Computed values

- gaseous Te(NHMe)(NEtMe)⁻, doublet, anion of: (ethylmethylamido)(methylamido)tellurium: ωB97X-D3(BJ) stockholder (Hirshfeld) charge on Te -0.13 e, HPA charge on the methylamido ligand -0.37 e, sum of Hirshfeld atomic charges over the ethylmethylamido ligand -0.49 e, integrated spin density on the Te atom (Hirshfeld partitioning) 0.50, Hirshfeld spin population on the methylamide ligand 0.25, Hirshfeld fragment spin of the N-ethyl-N-methylamido moiety 0.26